DFT results

r2SCAN+rVV10 on rev-vdW-DF2 geometries gives an ordered monolayer of the thiol C11H22S (R-SH → RS* + ½ H2, R = undec-10-enyl) on adsorbate-free Co(0001) surface (packing density 5.44 molecules/nm², 2 per supercell) (remark: not checked against measurements; uncertain by about 0.2 μB) an adsorbate-induced shift in the spin moment of the FM slab of 0.0 μB per molecule.